compound; case; functional; remark; transition-state destabilization by the inhibitor (positive if raised), inhibited minus uninhibited surface at their respective best sites [eV]
amorphous Al2O3 with 7.2 OH per nm²; "reaction MoF6 → MoF5* + F* at a full inhibitor layer of (dimethylamino)trimethylsilane (bound by SiMe3(NMe2) + H* → SiC3H9* + C2H7N; 2.7 per nm²), 1.11 nm² cell"; rev-vdW-DF2//r²SCAN+rVV10; "not checked against measurements; one patch of a glass that a learned potential made; the slab has a lower form"; 2.59